Computed values

Within PBEsol+D3, the neutral Mg vacancy (V_Mg) (site 3 of 3) in orthorhombic ordered Li2MgSi0.5Ge0.5 in Cmm2, No. 35 (32-atom host supercell) is found to have a calculated energy of the lowest unoccupied state relative to the highest occupied state of 0.000 eV. Within DFT (r2SCAN), the neutral P vacancy (V_P) (next to 3 Ga and 1 In) in rhombohedral In3Ga4P4As3 in R3m, No. 160 (42-atom host supercell) is found to have a calculated energy of the lowest unoccupied state relative to the highest occupied state of 0.000 eV. Within optB86b-vdW, an In-for-Zn substitution (In_Zn) (site 7 of 7) in rhombohedral Zn7S4Te3 in R3m, No. 160 (1 of 21 replaced) is found to have a calculated energy of the lowest unoccupied state relative to the highest occupied state of 0.000 eV. A F-for-O substitution (F_O) (site 1 of 2) in rhombohedral magnesium manganese tin oxide (MgMn2SnO6) in R3, No. 146 (1 of 24 replaced) was studied in DFT (PBEsol), where its calculated energy of the lowest unoccupied state relative to the highest occupied state equals 0.000 eV. Sn substituting for In (next to 2 P and 2 Sb) in In4PAsSb2 in P-4m2 (1 in 16) was studied in DFT (r2SCAN), where its calculated energy of the lowest unoccupied state relative to the highest occupied state equals 0.000 eV. Within HISS, cubic strontium cobalt tantalum oxide (Sr2CoTaO6) in Fm-3m, No. 225 (remark: doubtful: the cells may be in different spin or electronic states, so their differences needn't come from the stated change) is found to have a calculated energy of the lowest unoccupied state relative to the highest occupied state of 4.863 eV. A N-for-O substitution (N_O) in cubic barium titanium tin oxide (Ba2TiSnO6) in Fm-3m, No. 225 (1 of 24 replaced) was studied in DFT (r2SCAN) (remark: doubtful: the run may have ended in a false, metastable or unconverged electronic or spin state), where its calculated energy of the lowest unoccupied state relative to the highest occupied state equals 0.000 eV. Within DFT-LDA, a Rh-for-Pt substitution (Rh_Pt) in monoclinic platinum silver oxide (PtAgO2) in C2/m, No. 12 (1 of 6 replaced) is found to have a calculated energy of the lowest unoccupied state relative to the highest occupied state of 0.000 eV. Within hybrid DFT (HSE06), Cd substituting for In (site 5 of 5) in In7GaTe8 in C2 (1 in 14) is found to have a calculated energy of the lowest unoccupied state relative to the highest occupied state of 0.000 eV. Within r²SCAN+rVV10, a neutral Sn vacancy in Pb3SnS4 in R-3m (32-atom cell) is found to have a calculated energy of the lowest unoccupied state relative to the highest occupied state of 0.000 eV. Within r²SCAN0, the neutral Ca vacancy (V_Ca) in cubic calcium hafnium sulfide (Ca6HfS8) in Fm-3m, No. 225 (30-atom host supercell) is found to have a calculated energy of the lowest unoccupied state relative to the highest occupied state of 0.000 eV. Within HSEsol, a sheet of HfTi2Te6 is found to have a calculated energy of the lowest unoccupied state relative to the highest occupied state of 0.000 eV. Within DFT-LDA, trigonal lanthanum silver antimonide (LaAg3Sb2) in P-3m1, No. 164 is found to have a calculated energy of the lowest unoccupied state relative to the highest occupied state of 0.000 eV. Within DFT (PBEsol), the neutral In vacancy (V_In) (site 3 of 5) in triclinic indium aluminum antimonide (In5Al2Sb7) in P1, No. 1 (42-atom host supercell) (remark: doubtful: the moment doesn't fit the electron count, so bands are partly filled on this k-mesh) is found to have a calculated energy of the lowest unoccupied state relative to the highest occupied state of 0.000 eV. A neutral Te vacancy in Pb3SnSe3Te in Amm2 (32-atom cell) was studied in DFT (PBEsol), where its calculated energy of the lowest unoccupied state relative to the highest occupied state equals 0.000 eV. Sn substituting for Ge in La6SiGe2Se3 in P-1 (1 in 6) was studied in r²SCANh, where its calculated energy of the lowest unoccupied state relative to the highest occupied state equals 0.000 eV. A C-for-Ge substitution (C_Ge) (site 7 of 11) in monoclinic ordered Sn0.125Ge0.6875Si0.1875 in Pm, No. 6 (1 of 22 replaced) was studied in DFT-LDA, where its calculated energy of the lowest unoccupied state relative to the highest occupied state equals 0.000 eV. Within DFT (PBEsol), a neutral Li interstitial defect (Li_i) in monoclinic aluminum vanadium oxide (AlVO4) in P2/c, No. 13 (24-atom host supercell) is found to have a calculated energy of the lowest unoccupied state relative to the highest occupied state of 0.000 eV. Within hybrid DFT (HSE06), the neutral Bi vacancy (V_Bi) in trigonal rubidium gallium bismuth hydride (RbGaBiH) in P3m1, No. 156 (36-atom host supercell) is found to have a calculated energy of the lowest unoccupied state relative to the highest occupied state of 0.000 eV. A neutral Ga antisite on the Sb site (Ga_Sb) (site 6 of 7) in monoclinic indium gallium aluminum antimonide (In3Ga3AlSb7) in Cm, No. 8 (42-atom host supercell) was studied in r²SCAN+D3(BJ)-ATM, where its calculated energy of the lowest unoccupied state relative to the highest occupied state equals 0.000 eV. A Cu-for-Zn substitution (Cu_Zn) (site 3 of 5) in monoclinic magnesium zinc oxide (MgZn5O6) in Pm, No. 6 (1 of 10 replaced) was studied in hybrid DFT (HSE06), where its calculated energy of the lowest unoccupied state relative to the highest occupied state equals 2.485 eV, its net μ_spin per cell equals 1 μ_B and its largest atomic spin magnetic moment equals 0.777 μ_B. A Sc-for-Ti substitution (Sc_Ti) in tetragonal ordered Hf0.5Ti0.5Zn in P4/mmm, No. 123 (1 of 8 replaced) was studied in DFT (r2SCAN), where its calculated energy of the lowest unoccupied state relative to the highest occupied state equals 0.000 eV. A neutral In vacancy (site 5 of 5) in In5Al3As8 in Pm (32-atom cell) was studied in DFT-LDA, where its calculated energy of the lowest unoccupied state relative to the highest occupied state equals 0.000 eV and its calculated maximum gap around the Fermi energy equals 0.254 eV. An Al-for-In substitution (Al_In) in inverse perovskite Ti3InN (1 of 8 replaced) was studied in r²SCAN+rVV10, where its calculated energy of the lowest unoccupied state relative to the highest occupied state equals 0.000 eV. Within DFT-LDA, Sc substituting for Pd in pyrite-type PdN2 in Pa-3 (1 in 8) is found to have a calculated energy of the lowest unoccupied state relative to the highest occupied state of 0.000 eV. The neutral P vacancy (V_P) (next to 4 Ga) in orthorhombic ordered In0.25Ga0.75P0.5As0.5 in Amm2, No. 38 (32-atom host supercell) was studied in DFT (r2SCAN), where its calculated energy of the lowest unoccupied state relative to the highest occupied state equals 0.000 eV. A Si-for-Al substitution (Si_Al) (site 1 of 4) in monoclinic ordered In0.5Al0.5As0.625Sb0.375 in Cm, No. 8 (25% Si doping) was studied in DFT (r2SCAN), where its calculated energy of the lowest unoccupied state relative to the highest occupied state equals 0.000 eV. CaCrF6 in R-3 was studied in hybrid DFT (HSE06), where its calculated energy of the lowest unoccupied state relative to the highest occupied state equals 3.221 eV and its largest atomic spin magnetic moment equals 1.742 μ_B. The neutral Ca vacancy (V_Ca) in monoclinic CaCoAsO4F in C2/c, No. 15 (32-atom host supercell) was studied in hybrid DFT (HSE06), where its calculated energy of the lowest unoccupied state relative to the highest occupied state equals 0.668 eV, its net μ_spin per cell equals 14 μ_B and its largest atomic spin magnetic moment equals 3.223 μ_B. Within TASK, an O-for-F substitution (O_F) (site 2 of 2) in monoclinic lithium vanadium fluoride (LiVF6) in C2/m, No. 12 (16.7% O doping) is found to have a calculated energy of the lowest unoccupied state relative to the highest occupied state of 1.860 eV. Within DFT-LDA, a Pb-for-Ga substitution (Pb_Ga) (next to 1 As, 2 P and 1 Sb) in orthorhombic Ga3PAsSb in Pmn2_1, No. 31 (1 of 12 replaced) is found to have a calculated energy of the lowest unoccupied state relative to the highest occupied state of 0.000 eV. Within hybrid DFT (HSE06), a Pb-for-In substitution (Pb_In) (next to 1 As and 3 P) in trigonal In2Ga4PAs5 in P3m1, No. 156 (1 of 8 replaced) is found to have a calculated energy of the lowest unoccupied state relative to the highest occupied state of 0.000 eV.